Sr2CrRuO6 (strontium chromium ruthenium oxide) in R-3, transition: Curie by r²SCAN linear response, Monte Carlo → Curie temperature from linear response 545 K